Computed values

Bi2Sb2Te5Se in No. 8, 2D slab, 1-layer slab
functional: PET-MAD-S 1.6+D3(BJ) (machine-learned potential)
energy of cleavage: 0.35 J/m2

MoWSe4 in No. 51, 2D slab, 2-layer-thick film
functional: PET-OMAD-S+D3(BJ) (machine-learned potential)
energy of cleavage: 0.92 J/m2

Td-tantalum iridium telluride, 2D slab, 2-layer-thick film
functional: PET-MAD-S 1.6+D3(BJ) (machine-learned potential)
energy of cleavage: 0.45 J/m2

Sn3SiS8 in C2/m, sheet, 1 layer
functional: MACE-MPA-0+D3(BJ) (machine-learned potential)
energy of cleavage: 0.36 J/m2

WSSe in No. 164, 2D slab, 3-layer-thick film
functional: r²SCAN+D3(BJ)
energy of cleavage: 0.48 J/m2

TaS2 in R-3m, sheet, 1 layer
functional: rSCAN
remark: doubtful: it includes the strain energy of another functional's geometry
energy of cleavage: 0.03 J/m2

CrAsBr in No. 156, 2D slab, 2-layer-thick film
functional: rev-vdW-DF2
energy of cleavage: 0.40 J/m2

InS (indium monosulfide) in No. 194, 2D slab, 3-layer-thick film
functional: PBE+D3(BJ)
energy of cleavage: 0.30 J/m2

monoclinic InSe in C2/m, sheet, 1 layer
functional: rev-vdW-DF2
energy of cleavage: 0.37 J/m2

skippenite (Bi2Se2Te), 2D slab, 1-layer slab
functional: PBE+D3(BJ)
energy of cleavage: 0.42 J/m2

GeSe2 in P-3m1, sheet, 2 layers
functional: PBE+D3(BJ)
energy of cleavage: 0.39 J/m2

Sn2AsPCl2 in Pm, sheet, 2 layers
functional: PET-OMat-S+D3(BJ) (machine-learned potential)
energy of cleavage: 0.31 J/m2

WS2 in P63/mmc, sheet, 2 layers
functional: SevenNet-0+D3(BJ) (machine-learned potential)
energy of cleavage: 0.52 J/m2

Al8Te2Se3S3 in Cm, sheet, 1 layer
functional: r²SCAN+D3(BJ)
energy of cleavage: 0.24 J/m2

ZrSn2PtSe8 in P2/m, sheet, 1 layer
functional: r²SCAN+D3(BJ)
energy of cleavage: 0.30 J/m2

ZnCdCl4 in No. 12, 2D slab, 1-layer slab
functional: PBEsol+D3(BJ)
energy of cleavage: 0.33 J/m2

Sc2Ge2S5 in No. 164, 2D slab, 2-layer-thick film
functional: rev-vdW-DF2
energy of cleavage: 0.29 J/m2

WSeTe in No. 186, 2D slab, 3-layer-thick film
functional: PBE+D3(BJ)
energy of cleavage: 0.70 J/m2

Mo2W2S5Se3 in No. 8, 2D slab, 1-layer slab
functional: r²SCAN+D3(BJ)
energy of cleavage: 0.44 J/m2

14H-cadmium iodide, 2D slab, 3-layer-thick film
functional: PET-OMat-S+D3(BJ) (machine-learned potential)
energy of cleavage: 0.22 J/m2

Janus PtSSe in No. 156, 2D slab, 4-layer-thick film
functional: PBE+D3(BJ)
energy of cleavage: 0.75 J/m2

NbSe2 (niobium diselenide) in No. 166, 2D slab, 4-layer-thick film
functional: optB88-vdW
energy of cleavage: 0.43 J/m2

SnVTiS6 in No. 8, 2D slab, 1-layer slab
functional: PBE+D3(BJ)
energy of cleavage: 0.47 J/m2

MgP2SnS6 in C2, sheet, 2 layers
functional: r²SCAN+rVV10
energy of cleavage: 0.24 J/m2

ScSbSTe2 in No. 160, 2D slab, 3-layer-thick film
functional: optB88-vdW
energy of cleavage: 0.74 J/m2

Hf2ZrSe6 in C2/m, sheet, 2 layers
functional: PBE+D3(BJ)
energy of cleavage: 0.45 J/m2

1T-HfS2 in P-3m1, sheet, 1 layer
functional: r²SCAN+D3(BJ)
energy of cleavage: 0.33 J/m2

α-tin monoxide, 2D slab, 1-layer slab
functional: optB88-vdW
energy of cleavage: 0.37 J/m2

tetradymite-type Sb2SeTe2 in No. 166, 2D slab, 1-layer slab
functional: rVV10
energy of cleavage: 0.43 J/m2

B4N3P in No. 166, 2D slab, 3-layer-thick film
functional: PET-MAD-S 1.6+D3(BJ) (machine-learned potential)
energy of cleavage: 0.28 J/m2

vulcanite (copper monotelluride) in No. 59, 2D slab, 4-layer-thick film
functional: PBE+D3(BJ)
energy of cleavage: 0.74 J/m2

tolbachite (copper(II) chloride), 2D slab, 1-layer slab
functional: r²SCAN+D3(BJ)
remark: doubtful: the reference from which the result counts may be unsound
energy of cleavage: -0.10 J/m2